r²SCAN run on amorphous In-Ga-Zn oxide (In:Ga:Zn = 2:1:1), O atom (neighbours Ga at 1.86 Å (which has 4 O), Ga at 1.97 Å (5 O), In at 2.11 Å (6 O); 2.4 Å from the defect) at an O vacancy (charge 0; the missing O was bonded to 2 Ga and 1 Zn; nearest metals Zn at 1.5 Å, Ga at 1.6 Å, Ga at 2.3 Å, Ga at 2.5 Å and Ga at 3.4 Å) (remark: not checked against measurements; a learned potential made the glass; with the core hole its sign may differ) finished: initial-state O 1s binding-energy shift (relative to its element's mean in the defect-free film) = 0.08 eV, initial-state O 1s binding-energy shift (relative to the same atom without the defect) = 0.35 eV
B3LYP-D4/C-PCM with no outer waters run on [VOF3(HF)(H2O)]⁰(aq), distorted octahedral, singlet finished: F-H bond length of the most positive H = 0.938 Å, zero-point energy = 120.5 kJ/mol, coordination number of V = 6
r²SCAN run on diamond cubic Si in Fd-3m, B on Si's site next to interstitial Ni, charge -1, C3v symmetry (remark: further local modes may be missing) finished: bond length B-Ni (at the defect, 64-site cell, one k-point) = 2.008 Å, net spin moment = 0 μB
r2SCAN+rVV10 run on ZrCl4 adsorbed on OH-terminated amorphous HfO2 (6.7 OH nm⁻²), coverage 0.84 per nm², intact (remark: not checked against measurements; one small patch, and a learned potential made the glass; a bond of the surface opens) finished: adsorption energy (negative if bound) = -2.75 eV
r2SCAN on r2SCAN+rVV10 geometries run on clean Al(111) surface, C atom (bonded to 3 H and Si; one of 3 alike) of intact adsorbed SiMe3(NMe2), coverage 0.91 per nm² (remark: the hole is probably overscreened in this small cell) finished: Bader charge of C (with the core hole, counting its charge) = -1.47 e, adsorbate's gain of Bader electrons with the core hole (which overstates the charge transfer) = 0.37
scalar-relativistic r2SCAN run on isolated system of one neutral lithium atom and one neutral gallium atom, lowest electronic state found finished: highest occupied orbital energy (2.2 Å apart) = -3.21 eV
ωB97M-V//ωB97X-D3(BJ) run on gas-phase dissociation PH2(NEt2)⁺ → PH(NEt2) + H⁺ (remark: not checked against measurements) finished: dissociation energy at 0 K = 8.93 eV
optB88-vdW//r2SCAN+rVV10 run on clean Ru(0001) surface, reaction [CH3S]* + HfCl4 → Cl* + [CH3S]HfCl3 at a full inhibitor layer of methanethiol (bound by MeSH → CH3S* + ½ H2; 6.3 per nm²), 1.57 nm² cell (remark: not checked against measurements; a higher saddle may lie on the way; from a constrained structure, not a true saddle) finished: transition-state energy (relative to the separated reactants) = -0.25 eV, activation barrier (from the adsorbed state) = 0.63 eV
GGA-PBEsol run on perovskite (CaTiO3)_8 cell with 2 H inserted interstitially and 1 of the Ca sites left empty, lowest arrangement found, stress-free, space group P1, pseudocubic axes a ≤ b ≤ c, single domain at 0 K and fixed strain (remark: the same calculation in r2SCAN+rVV10 missed its lab check; the cell is polar, so this may be a frozen ferroelectric's response; r2SCAN+rVV10 overestimates undoped CaTiO3's permittivity) finished: lowest principal static permittivity = 39.7, middle principal static permittivity = 91.2, highest principal static permittivity = 165
HSE06 ΔSCF on r2SCAN+rVV10 geometries run on clean (-111)-oriented monoclinic ZrO2 surface, C atom (bonded to 3 H and N; one of 5 alike) of intact adsorbed HfCp(NMe2)3, coverage 0.75 per nm² (remark: not checked against measurements) finished: core-level C 1s binding-energy shift (relative to C bonded to 3 H and N in gaseous HfCp(NMe2)3) = -0.49 eV
r²SCAN run on monoclinic (P21/c) HfO2 with La on 3.12% and Sc on 3.12% of cation sites and compensating vacancies on 1.56% of O sites, stress-free, one quasi-random Hf30LaScO63 cell (remark: not checked against measurements) finished: energy relative to the polar Pca21 phase = -46.4 meV per formula unit
r²SCAN run on Hf5Sn4 in #193 finished: lattice constant a = 8.732 Å, lattice constant c = 5.884 Å